When IrPt4Ni7 in P-3m1 is calculated with GGA-PBEsol, the electronic density of states near the Fermi level (within about 0.4 eV) is 1.481 states/eV per atom, the spin polarization near the Fermi level is -41.81 % and the maximum spin magnetic moment on a single atom is 0.768 μB.

We ran r²SCAN on trigonal EuCd2Sb2 in P-3m1 and found that its electronic density of states near the Fermi level (within about 0.4 eV) is 0.845 states/eV per atom, its spin polarization near the Fermi level is 94.88 % and its maximum spin magnetic moment on a single atom is 6.561 μB.

When orthorhombic PdAuAl2 in Pmn21 is calculated with r²SCAN, the electronic density of states near the Fermi level (within about 0.4 eV) is 0.233 states/eV per atom.

We ran vdW-DF3-opt2 on a neutral Vac_Sn center in tetragonal Ta3V4Sn in P4/mmm (simulation box of 32 atoms) and found that its electronic density of states near the Fermi level (within about 0.4 eV) is 1.276 states/eV per atom.